{"compound": "zinc-blende ZnS", "space_group": "F-43m", "system": "Ge on Zn's site, charge +2, atom: S with 1 Ge at 2.26 Å and 3 Zn at 2.46 Å, 2.3 Å from the defect", "method": "DFT (r2SCAN)", "Bader charge of S (ground state) [e]": -0.85, "change in the Bader charge of S (from the perfect crystal) [e]": 0.10}
{"compound": "germanium", "system": "complex formed by a substitutional indium dopant and a substitutional sulfur dopant, at the measured lattice, charge +1, atom: S with 3 Ge at 2.46 to 2.47 Å and 1 In at 2.68 Å, part of the defect", "method": "DFT (r2SCAN)", "Bader charge of S (ground state) [e]": -0.81}